DFT results

With DFT-r2SCAN, we obtain for tetragonal Hf2GaSb3(001) (P-4m2) an E_vac − EF of 4.80 eV.
With HSE06 trap levels in a Markov noise model with charge-sheet steps, we obtain for isolated zirconium in 2-nm-thick HfO2 atop 1.4-nm-thick SiO2 a random telegraph noise as log₁₀(RTN/µV) of 1.97.
Calculations on triclinic AgRe3Se5 (P-1) with r2SCAN+rVV10 yield a net magnetization of 0.00 Bohr magnetons per atom.
With r2SCAN+rVV10, we obtain for the (111) surface of Ga4Si (F-43m) (remark: may be polar) a surface energy γ of 0.44 J/m2.
With VASP (PBE+U), we obtain for Al25Ga7In4N36:Mg a transition level referenced to the VBM of 0.4499 eV, a log₁₀ Cp of -4.43 cm³/s, a photoluminescence energy of 3.02 eV and a Cn,rad of 0.619 10⁻¹³ cm³/s.
Calculations on H at an interstitial site in orthorhombic ScNiB4 (Cmmm) with DFT-r2SCAN yield a binding energy (BE) of one additional H atom of -1.11 eV, a partial atomic volume of a single added H atom of 2.3 Å³ and a ΔM_tot of the cell on adding one H atom of 0.00 μB.
Calculations on tetragonal PaON (P4/nmm) with DFT-r2SCAN yield a formation enthalpy of -2.73 eV/atom.
Calculations on a neutral O vacancy in monoclinic Ac8(AsO3)7(AsO4) (Pm) (in the oxygen-rich limit) with DFT-r2SCAN yield a formation energy E_f of 1.28 eV.